Calculated properties

r²SCAN+rVV10 gives a surface N atom (bonded to 6 Ta; 1.5 Å below the surface's top heavy atom; one of 12 alike) of bare θ-TaN(0001), ending in Ta a shortest bond length N-Ta of 2.20 Å and a longest bond length N-Ta of 2.24 Å.

HSE06-D3(BJ)//r²SCAN+rVV10 gives the reaction Br* + H* → HBr(g) (recombinative desorption) at neighbouring atoms of two dimers in one row (Si-Br and Si-H) on otherwise H-saturated Si(001)(2×1) (2.36 nm² cell) (remark: not checked against measurements) a reaction energy (to the separated products) of 3.27 eV, a reaction energy (to the adsorbed products, before desorption) of 2.92 eV and a desorption energy of the gaseous product of 0.35 eV.

vdW-DF2 predicts that trifluoroacetylacetone (enol) adsorbed on bare Mo(110) (coverage 0.89 per nm², intact) (remark: the same calculation in r2SCAN+rVV10 missed its lab check) has an adsorption energy (negative if bound) of -1.79 eV.

rev-vdW-DF2//r²SCAN+rVV10 predicts that Si2Cl6 adsorbed on H-terminated 4H-SiC(0001), with one H on each top Si atom (coverage 1.02 per nm², intact) (remark: not checked against measurements) has an adsorption energy (negative if bound) of -0.35 eV.